ScV4N5 (space group R-3m) by r2SCAN => density 5.92 g cm⁻³, E_hull (compound itself excluded from the hull) 94 meV/atom, energy of cohesion 6.09 eV atom⁻¹, density of states at the Fermi energy 0.16 per eV per atom
Cs₃CoO₃F (space group P2₁/m) by r2SCAN+rVV10 => density 4.67 g cm⁻³, E_hull (compound itself excluded from the hull) 35 meV/atom, energy of cohesion 3.93 eV atom⁻¹
Y2Co3P4 (space group P-4m2) by r2SCAN => density 5.94 g cm⁻³, E_hull (compound itself excluded from the hull) 52 meV/atom, energy of cohesion 5.05 eV atom⁻¹, density of states at the Fermi energy 0.37 per eV per atom
B32 LiGa by r2SCAN => density 4.33 g cm⁻³, energy of cohesion 2.57 eV atom⁻¹, density of states at the Fermi energy 0.08 per eV per atom
Zr₂BeC₂ (space group P6₃/mmc) by r2SCAN => density 6.21 g cm⁻³, energy of cohesion 6.85 eV atom⁻¹, density of states at the Fermi energy 0.111 per eV per atom
MgH2 (space group Pa-3) by r2SCAN => density 1.59 g cm⁻³, E_hull (compound itself excluded from the hull) 37 meV/atom, energy of cohesion 2.36 eV atom⁻¹ [observed: MgH2 (P42/mnm): cohesive energy = 658.3 kJ/mol (enthalpy of atomisation at 298 K); MgH2 (tetragonal, P42/mnm): density = 1.45 g/cm³ (298 K)]
Mn2WO6 (space group P6322) by r2SCAN+U+rVV10 => density 6.41 g cm⁻³, E_hull (compound itself excluded from the hull) 93 meV/atom
Tl₂NiCoCl₆ (space group P2₁/c) by r2SCAN+U+rVV10 => density 5.44 g cm⁻³, E_hull (compound itself excluded from the hull) 28 meV/atom
LaAgSb₂ (space group P4/nmm) by r2SCAN => density 7.57 g cm⁻³, E_hull (compound itself excluded from the hull) -74 meV/atom, energy of cohesion 3.82 eV atom⁻¹, density of states at the Fermi energy 0.17 per eV per atom
Th₂Co₁₄Ni₃ (space group R-3m) by r2SCAN => density 9.99 g cm⁻³, E_hull (compound itself excluded from the hull) 58 meV/atom, energy of cohesion 4.90 eV atom⁻¹, density of states at the Fermi energy 0.86 per eV per atom
TlSc(SO₄)₂ (space group P-3m1) by r2SCAN => density 3.84 g cm⁻³, E_hull (compound itself excluded from the hull) 9 meV/atom, energy of cohesion 4.90 eV atom⁻¹
La₂Ni₃Th₂O₁₀ (space group I4/mmm) by r2SCAN => density 8.75 g cm⁻³, E_hull (compound itself excluded from the hull) 206 meV/atom, energy of cohesion 6.42 eV atom⁻¹